crystal & symmetry & system & functional & remark & result \\
\hline
PtPd2 & P-3m1 & +2% biaxial strain in the (0001) plane & EAM (force field) & - & E_strain 11.84 meV per atom; mean in-plane stress σ∥ (positive = tensile) 6.075 GPa \\
wurtzite gallium phosphide & P6_3mc, no. 186 & biaxial ε∥ = -0.75%, (10-10) plane & r2SCAN+D3(BJ)-ATM & - & E_strain 1.432 meV per atom; mean in-plane stress σ∥ (positive = tensile) -1.541 GPa \\
cubic WMo2Cr & F-43m, no. 216 & biaxial ε∥ = -0.75%, (001) plane & BEEF-vdW & - & E_strain 3.033 meV per atom; mean in-plane stress σ∥ (positive = tensile) -4.228 GPa \\
monoclinic InGeS3 & C2/m, no. 12 & biaxial ε∥ = -1%, (001) plane & r2SCAN+D3(BJ) & - & E_strain 1.090 meV per atom; mean in-plane stress σ∥ (positive = tensile) -0.778 GPa \\
In3GaSe2S2 & R3m & +1% biaxial strain in the (0001) plane & PBEsol+D3 & - & E_strain 1.429 meV per atom; mean in-plane stress σ∥ (positive = tensile) 0.878 GPa \\
trigonal Cd2ZnTe3 & P3m1, no. 156 & biaxially strained by +1% in the (0001) plane, cell otherwise fixed & DFT (r2SCAN) & - & E_strain 1.955 meV per atom; mean in-plane stress σ∥ (positive = tensile) 0.930 GPa \\
rhombohedral In3AlPAs3 & R3m, no. 160 & +3% axial strain along [1-100] at fixed cross-section & MACE-MPA-0 (machine-learned potential) & - & E_strain 7.215 meV per atom; uniaxial tensile stress (negative in compression) 2.767 GPa \\
Cd4MgZnSe5Te & Cm & -2% biaxial strain in the (001) plane & DFT (r2SCAN) & - & E_strain 4.742 meV per atom; mean in-plane stress σ∥ (positive = tensile) -1.358 GPa \\
calcium metagermanate perovskite & Pnma, no. 62 & -0.5% [001] uniaxial strain & r2SCAN+D3(BJ) & - & E_strain 0.221 meV per atom; uniaxial tensile stress (negative in compression) -1.379 GPa \\
wurtz-kesterite Ag2ZnSiS4 & - & -1% [001] uniaxial strain & MACE-MPA-0 (machine-learned potential) & - & E_strain 0.313 meV per atom; uniaxial tensile stress (negative in compression) -0.460 GPa \\
rhombohedral NaZnSeH & R-3m, no. 166 & biaxial ε∥ = +0.75%, (11-20) plane & DFT (r2SCAN) & - & E_strain 0.438 meV per atom; mean in-plane stress σ∥ (positive = tensile) 0.507 GPa \\
magnesium metagermanate ilmenite & - & -0.5% [0001] uniaxial strain & rigid-ion Morse (force field) & - & E_strain 0.212 meV per atom; uniaxial tensile stress (negative in compression) -1.375 GPa \\
zinc-blende ZnO & - & +1.2% [001] uniaxial strain & Tersoff (force field) & - & E_strain 0.614 meV per atom; uniaxial tensile stress (negative in compression) 1.474 GPa \\
tetragonal zinc silicon nitride & I-42d, no. 122 & biaxial ε∥ = -2%, (110) plane & DFT (PBEsol) & - & E_strain 11.39 meV per atom; mean in-plane stress σ∥ (positive = tensile) -9.069 GPa \\
monoclinic barium metaniobate & C2/m, no. 12 & -0.8% [001] uniaxial strain & optB88-vdW & - & E_strain 0.435 meV per atom; uniaxial tensile stress (negative in compression) -1.111 GPa \\
B2NP & P3m1 & +1.5% biaxial strain in the (11-20) plane & MACE-MPA-0 (machine-learned potential) & - & E_strain 5.323 meV per atom; mean in-plane stress σ∥ (positive = tensile) 6.326 GPa \\
trigonal ScInN2 & P3m1, no. 156 & -4.5% axial strain along [1-100] at fixed cross-section & DFT-LDA & - & E_strain 21.73 meV per atom; uniaxial tensile stress (negative in compression) -10.78 GPa \\
monoclinic CsKBe2Br6 & Cm, no. 8 & biaxially strained by +1.5% in the (100) plane, cell otherwise fixed & PBEsol+D3(BJ) & - & E_strain 1.962 meV per atom; mean in-plane stress σ∥ (positive = tensile) 0.727 GPa \\
GeSi3 & P-6m2 & -3% biaxial strain in the (0001) plane, other dimensions held & Tersoff (force field) & - & E_strain 28.48 meV per atom; mean in-plane stress σ∥ (positive = tensile) -7.831 GPa \\
orthorhombic In5P4Sb & Imm2, no. 44 & biaxial ε∥ = -2.4%, (100) plane & DFT (PBEsol) & - & E_strain 11.37 meV per atom; mean in-plane stress σ∥ (positive = tensile) -2.846 GPa \\
cubic Ba2InPO6 & Fm-3m, no. 225 & biaxial ε∥ = +1.5%, (001) plane & DFT (PBEsol) & - & E_strain 4.595 meV per atom; mean in-plane stress σ∥ (positive = tensile) 3.897 GPa \\
orthorhombic YSc2InN4 & Cmmm, no. 65 & biaxially strained by +1% in the (001) plane, cell otherwise fixed & WC & - & E_strain 3.050 meV per atom; mean in-plane stress σ∥ (positive = tensile) 4.410 GPa \\
Pd3Si2 & R-3m & +1.2% biaxial strain in the (0001) plane & DFT (r2SCAN) & doubtful & E_strain 2.734 meV per atom \\
HgTe & F-43m & -3% biaxial strain in the (001) plane & MACE-MPA-0 (machine-learned potential) & - & E_strain 8.246 meV per atom; mean in-plane stress σ∥ (positive = tensile) -1.191 GPa \\
Si2GeSn & Fmm2 & +1.5% uniaxial strain along [001], other dimensions held & OFR2 & - & E_strain 1.384 meV per atom; uniaxial tensile stress (negative in compression) 1.929 GPa \\
hexagonal LiO & P63/mmc & +3% shear strain between [0001] and [11-20] & DFT (PBEsol) & - & E_strain 0.844 meV per atom; τ 1.129 GPa \\
corundum-type indium oxide & R-3c, no. 167 & biaxial ε∥ = +0.75%, (11-20) plane & DFT (PBEsol) & - & E_strain 1.040 meV per atom; mean in-plane stress σ∥ (positive = tensile) 1.718 GPa \\
Cu2ZnSnS4 & I-42m & +1.5% uniaxial strain along [100] & r2SCAN+D3(BJ)-ATM & - & E_strain 0.720 meV per atom; uniaxial tensile stress (negative in compression) 0.800 GPa \\
Nb4B2SnTe & P-6m2 & +1.2% uniaxial strain along [11-20] & MACE-MPA-0 (machine-learned potential) & - & E_strain 1.288 meV per atom; uniaxial tensile stress (negative in compression) 2.074 GPa \\
orthorhombic BeCdSeTe & Pmm2, no. 25 & biaxially strained by +1.5% in the (100) plane, cell otherwise fixed & r2SCAN+D3(BJ) & - & E_strain 4.825 meV per atom; mean in-plane stress σ∥ (positive = tensile) 1.993 GPa \\
tetragonal Cd2SeTe & P-4m2, no. 115 & -0.75% [001] uniaxial strain & DFT (PBEsol) & - & E_strain 0.136 meV per atom; uniaxial tensile stress (negative in compression) -0.179 GPa \\
orthorhombic germanium disulfide & Fdd2, no. 43 & shear strain of +1.5% between the [001] and [010] directions & DFT (r2SCAN) & - & E_strain 0.175 meV per atom; τ 0.093 GPa \\